Simulation summary

[r²SCAN+rVV10] HfO2(-111) (monoclinic, chlorinated surface, 9.2 Cl/nm²), reaction Hf(tfac)3* + Cl* + Htfac(g) → Hf(tfac)4* + HCl(g) (tfac = trifluoroacetylacetonate) at a top Hf atom (originally bonded to 4 O and 3 Cl), cell area 1.31 nm² (remark: not checked against measurements; crowded by its periodic images; includes the strain of a crowded layer; may include a rearrangement of the surface): energy change on ligand uptake = 0.31 eV
[r2SCAN] amorphous In-Ga-Zn oxide (In:Ga:Zn = 5:1:6), Zn atom (bonded to 3 O; to 4 O without the defect; 1.78 Å from the defect) at an O vacancy holding one H (charge -1; as H on metal; the missing O was bonded to 2 In and 2 Zn; nearest metals Zn at 1.8 Å, In at 1.9 Å, In at 1.9 Å, Zn at 2.5 Å and Zn at 3.1 Å) (remark: not checked against measurements; a learned potential made the glass; the structure isn't a minimum in HSE06; metals trap two of the electrons, and in HSE06 such forms are almost never as stable as charge +1; without the cell's charged background, about 0.2 eV higher per unit of positive charge; with the core hole its sign may differ): initial-state contribution to the Zn 1s binding energy shift from the average over Zn atoms in the defect-free film = 0.90 eV, initial-state zinc 1s core-electron binding energy minus that of the same atom without the defect = 0.90 eV
[rev-vdW-DF2] freestanding 2H-phase MoS2 monolayer with one S atom replaced by C under 4% in-plane biaxial tension (remark: such values missed their lab check): (0/-) charge transition level above the VBM = 1.12 eV, (0/-) charge transition level below the CBM = -0.22 eV, charge-state transition energy E(0/-1) on the absolute vacuum scale = -4.82 eV
[ωB97M-V/SMD//B3LYP-D4] aq. reaction forming W(O)2(OH)(NH2) plus W(O)2F(OH) from HF plus W(O)2(OH)(NHW(O)2(OH)), undissociated solutes at 1 mol L⁻¹ in pure water, no explicit solvent molecules (remark: checked against only a few measurements; the continuum hydrates HF too weakly): G(products) − G(reactants) at 25 °C = -63.7 kJ mol⁻¹, electronic reaction energy = -64.3 kJ mol⁻¹
[optB88-vdW on rev-vdW-DF2 geometries] clean Ru(0001), ordered monolayer of the phosphonic acid C7H9O3P (R-PO(OH)2 → RPO3H* + ½ H2, R = benzyl), coverage 3.97 molecules nm⁻², 2 per surface cell (remark: this kind of calculation missed its lab check; such changes were mostly too negative; noisy by about 0.05 eV): work function change upon coating = -2.29 eV
[r²SCAN+rVV10//rev-vdW-DF2] reaction Rh(EtCp)(chd)* + O* → Rh(chd)* + cyclo[C(CH2CH3)(O)CHCHCHCH]* on Rh(111) precovered with 7.6 O per nm², 1.57 nm² cell, chd: 1,3-cyclohexadiene (remark: the same calculation in rev-vdW-DF2 missed its lab check on clean surfaces' barriers; the energy of spin polarization is rev-vdW-DF2's; the layer rearranges into a lower form than its reference; includes a transfer of charge that depends on the cell, and is probably overstated; the layer has a lower arrangement that the search missed; the layer rearranges into a higher form than its reference, and a lower one may exist; the search may have missed a lower arrangement of the layer; the path may rise further; only an estimate, as no saddle converged; the slab's lower magnetic state isn't used): activation energy relative to the separately adsorbed reactants = 1.56 eV
[LAK on r²SCAN geometries] amorphous gallium zinc oxide with an atomic Ga:Zn ratio of 1:1, O atom (bonded to 1 Ga and 3 Zn; 3.81 Å from the defect) at interstitial H (charge -1; as a hydroxyl; nearest metals Ga at 2.5 Å, Zn at 2.6 Å, Zn at 2.8 Å, Zn at 2.8 Å and Ga at 3.1 Å) (remark: such values missed their lab check; a learned potential made the glass; metals trap two of the electrons; includes a lasting rearrangement of the glass): ¹⁷O quadrupolar coupling constant C_Q = 1.34 MHz
[PBEsol] Y- and Mo-codoped o-Hf0.5Zr0.5O2 (Pca2₁), Y at 12.5% and Mo at 6.25% of the cation sublattice, cell and ions relaxed to zero stress, single Hf13Zr13Y4Mo2O64 SQS cell, single-domain state, 1 along the long axis, 3 along P measured from the fluorite phase (remark: not checked against measurements): piezoelectric coefficient e33 = -1.69 C/m2, piezoelectric coefficient e31 = -2.03 C/m2, piezoelectric coefficient e32 = -1.69 C/m2, piezoelectric coefficient e15 = -0.31 C/m2, piezoelectric coefficient e24 = 0.70 C/m2